Calculated properties

formula  symmetry  system  theory  theoretical VBM–CBM gap [eV]
AgP<sub>2</sub>BiS<sub>6</sub>  -  two-dimensional structure  HSE06+D3(BJ)  2.96
Ge<sub>2</sub>TeSe  Pmc2<sub>1</sub>, orthorhombic  (001) in-plane biaxial strain of +2.4%  HSE06  1.10